cubic TiC (titanium carbide) [Fm3̄m, no. 225], on the lattice of ZrC by LDA+SOC → near-Fermi-level density of states (DOS, window half-width ≈ 0.2 eV) 0.185 states/eV per atom, average vF 5.021 10⁵ m/s
D022 Al₃Ta, -3.6% biaxial strain in the (110) plane by DFT (PBE) → near-Fermi-level density of states (DOS, window half-width ≈ 0.2 eV) 0.140 states/eV per atom, intraband plasma frequency ωp (isotropic average) 1.805 eV, ρ × λ (directional average) 55.42 10⁻¹⁶ Ω m², E_strained − E_unstrained 47.29 meV atom⁻¹, avg. in-plane stress (+ = tension) -14.11 GPa
hexagonal intermetallic Ru₂MoNi [P6̄m2, no. 187] by DFT (PBEsol) (remark: without LO-TO splitting) → highest phonon wavenumber at q = 0 (without LO–TO splitting) 249 cm-1
hexagonal CN₂TiW₂ [P6̄m2, no. 187] by DFT (PBEsol) → bulk elastic modulus 365 GPa